LAK on r2SCAN geometries gives R3m InGaZnO4 with 25% of the Zn atoms replaced by Ge (3.1×10²¹ cm⁻³) (crystal with Ga and Zn in separate layers, periodic array of neutral dopants, at the undoped r2SCAN lattice, site symmetry m, no spin-orbit coupling) (remark: not checked against measurements; the host is distorted throughout the cell; the valence band edge is ill-defined) a shift on doping of the fourth-lowest level into which the valence band edge splits of 1.024 eV and a spectral weight of the fourth-lowest level into which the valence band edge splits of 9 %.